Computed values

vdW-DF3-opt2 predicts that a (010)-oriented Nb₂WRuO₈ surface (Cmmm, no. 65) (t_film = 3.4 Å) (remark: doubtful: a missing or small moment may come from starting with too little spin, or none) has an average DOS within approximately ±0.2 eV of the Fermi level of 1.070 states/eV per atom.

WC predicts that a (100)-oriented Ca₂Cu₃O₅ surface (Cmmm, no. 65) (t_film = 3.8 Å) has an average DOS within approximately ±0.2 eV of the Fermi level of 0.618 states/eV per atom.

SG4 gives a (010)-oriented Hf₂S₃ surface (C2/m, no. 12) (t_film = 21.2 Å) an average DOS within approximately ±0.2 eV of the Fermi level of 0.340 states/eV per atom.

r2SCAN+D3(BJ) predicts that a (100)-oriented RuNbO₄ surface (P4̄2₁m, no. 113) (t_film = 4.8 Å) has an average DOS within approximately ±0.2 eV of the Fermi level of 0.159 states/eV per atom.

r2SCAN+rVV10+SOC predicts that RuI₃ (R3̄, no. 148) has an average DOS within approximately ±0.2 eV of the Fermi level of 1.087 states/eV per atom.

v2-sregTM predicts that a (101̄1)-oriented Mg₂Ga surface (P6₃/mmc, no. 194) (t_film = 10.6 Å) has an average DOS within approximately ±0.2 eV of the Fermi level of 0.401 states/eV per atom.

r2SCAN predicts that the (100) surface of TaWMo2 (Immm) (11.1 Å film) has an average DOS within approximately ±0.2 eV of the Fermi level of 0.743 states/eV per atom.

LDA gives the (100) surface of HfGaAl (P4/nmm) (3.8 Å film) (remark: doubtful) an average DOS within approximately ±0.2 eV of the Fermi level of 0.961 states/eV per atom.

r2SCAN gives a (100)-oriented CaLaZn surface (I4mm, no. 107) (t_film = 3.6 Å) (remark: doubtful) an average DOS within approximately ±0.2 eV of the Fermi level of 1.251 states/eV per atom.

WC gives a (0001)-oriented CrAl₃ surface (P6₃/mmc, no. 194) (t_film = 9.1 Å) an average DOS within approximately ±0.2 eV of the Fermi level of 0.577 states/eV per atom, a spin polarization near the Fermi level of 11.63 % and a highest spin moment of any atom of 2.321 μ_B.

r2SCAN+SOC gives a (100)-oriented BaIr₂In₅ surface (Immm, no. 71) (t_film = 10.9 Å) an average DOS within approximately ±0.2 eV of the Fermi level of 0.546 states/eV per atom.

rMS-RPBEl gives BaZn₂AlSn (I4mm, no. 107) an average DOS within approximately ±0.2 eV of the Fermi level of 0.339 states/eV per atom.

mBEEF gives MgNb₂Ir₃ (P4/mmm, no. 123) an average DOS within approximately ±0.2 eV of the Fermi level of 0.765 states/eV per atom.

MS-B86bl predicts that a (101̄0)-oriented Mg₃La₃Au₂In surface (P6̄2m, no. 189) (t_film = 13.1 Å) has an average DOS within approximately ±0.2 eV of the Fermi level of 0.801 states/eV per atom.

r2SCAN gives a (110)-oriented Hf₂Zr₃C₂N₃ surface (I4/mmm, no. 139) (t_film = 4.6 Å) an average DOS within approximately ±0.2 eV of the Fermi level of 0.402 states/eV per atom.

WC predicts that a (112̄0)-oriented CaBSi surface (P6̄m2, no. 187) (t_film = 10.6 Å) has an average DOS within approximately ±0.2 eV of the Fermi level of 0.427 states/eV per atom.